Ti₂ScNaO₆ in #146 was studied in HSE06, where its calculated E_gap equals 4.94 eV.
Measurements on unstrained BP (zincblende, F-43m) find an electron mass of 0.67 m_e (300 K). BP in #194 (+0.75% biaxial strain parallel to (0001)) was studied in HSE06, where its electron effective mass equals 0.43 mₑ.
Within r2SCAN, TaTiPb₂O₆ in #123 is found to have an atomic volume of 12.9 Å³/atom.
C₄H₄TlI₃N₂ in #2 was studied in HSEsol (remark: doubtful), where its electron effective mass equals 1.91 mₑ.